Computed values

clean Mo(110) surface, Hf atom (bonded to 3 N and 5 C) of intact adsorbed HfCp(NMe2)3, surface concentration Γ = 0.89 nm⁻² / r2SCAN+rVV10 / shortest bond length Hf-N: 2.20 Å / longest bond length Hf-N: 2.21 Å / shortest bond length Hf-C: 2.60 Å / longest bond length Hf-C: 2.65 Å / height above the adsorbate-free surface's top heavy atom: 2.9 Å
hydroxylated m-HfO2(-111) with terminal and bridging OH coverages of 2.3 and 2.3 nm⁻², Hf atom (in C9H24HfN3O3; bonded to 3 N, and to 2 O of the surface) of the adsorbed product of the step O-Hf(NEtMe)3* + O3 → O-Hf(NEtMe)2(NMeCHMe-OOOH)* (earlier: Hf(NEtMe)4 binds at O-H and loses NEtMe as HNEtMe), surface concentration Γ = 0.76 nm⁻² / r2SCAN+rVV10 (remark: the product may have lower forms) / shortest bond length Hf-N: 2.07 Å / longest bond length Hf-N: 2.20 Å / shortest bond length Hf-O (to the surface): 1.90 Å / longest bond length Hf-O (to the surface): 2.17 Å / height above the adsorbate-free surface's top heavy atom: 0.8 Å
amorphous SiO2 with 4.1 OH per nm², Hf atom (in C16H41HfN4; bonded to 4 N, and to O of the surface) of reacted Hf(NEt2)4 (turned into C16H41HfN4 (with H from the slab, on O)), coverage 0.34 per nm² / r2SCAN+rVV10 (remark: one small patch, and a learned potential made the glass; the surface is metastable, as it has a lower form; other products may be lower) / shortest bond length Hf-N: 2.01 Å / longest bond length Hf-N: 2.45 Å / bond length Hf-O (to the surface): 2.14 Å / height above the adsorbate-free surface's top heavy atom: 1.6 Å
GaAs(110) with one OH on each surface Ga atom and one H on each surface As atom, Hf atom (in C6H18HfN3; bonded to 3 N, and to O of the surface) of the adsorbed product of the step O-H* + Hf(NMe2)4 → O-Hf(NMe2)3* + HNMe2, surface concentration Γ = 0.74 nm⁻² / r2SCAN+rVV10 (remark: the surface is metastable, as it has a lower form; the product may have lower forms) / shortest bond length Hf-N: 2.03 Å / longest bond length Hf-N: 2.07 Å / bond length Hf-O (to the surface): 1.95 Å / height above the adsorbate-free surface's top heavy atom: 1.8 Å
β-Si3N4(0001) (6.0 NH2/nm², 6.0 NH/nm²), Hf atom (in C4H15HfN4; bonded to 3 N, and to 2 N of the surface) of the adsorbed product of the step N-Hf(NMe2)3* + N2H4 → N-Hf(NMe2)2(NHNH2)* + HNMe2 (earlier: Hf(NMe2)4 binds at N-H and loses NMe2 as HNMe2), surface concentration Γ = 0.67 nm⁻² / r2SCAN+rVV10 (remark: the product may have lower forms) / shortest bond length Hf-N: 2.05 Å / longest bond length Hf-N: 2.12 Å / shortest bond length Hf-N (to the surface): 2.11 Å / longest bond length Hf-N (to the surface): 2.50 Å / height above the adsorbate-free surface's top heavy atom: 1.5 Å